According to r²SCAN+D3(BJ), ZrSn2S2Se4 in P3m1, no. 156 (-1.2% [0001] uniaxial strain) has a lowest optical phonon at the zone centre (negative if imaginary) of 21.85 cm⁻¹.
At the GGA-PBEsol level, Ti3TaIn2 in P-3m1, no. 164 shows an elastic constant C33 of 237.2 GPa, an elastic constant C44 of 61.08 GPa, a Drude plasma energy (mean over directions) of 2.689 eV, a Drude plasma energy (in the basal plane) of 2.793 eV, a Drude plasma energy (along c) of 2.468 eV and a resistivity times mean free path, ρλ (mean over directions) of 19.36 10⁻¹⁶ Ω m².